1. Cu2AlGaS4 [I-4], -2% biaxial strain in the (001) plane: PBE+D3 orientationally averaged effective hole mass (harmonic average) 0.532 m_0
2. orthorhombic BaSrTi2O6 [No. 38], lattice parameters set to BaSrZr2O6 values: r2SCAN orientationally averaged effective hole mass (harmonic average) 1.458 m_0
3. rhombohedral Ga2LuAlO6 [No. 146]: PBE orientationally averaged effective hole mass (harmonic average) 2.134 m_0, isotropic shear modulus μ (Hill approximation) 78.33 GPa, Hill Young's modulus EH 204.3 GPa, elastic stiffness c11 324.8 GPa, elastic stiffness c12 158.9 GPa
4. Ge5SiP6, sheet, under an in-plane biaxial strain of +4.8%: PBE orientationally averaged effective hole mass (harmonic average) 1.163 m_0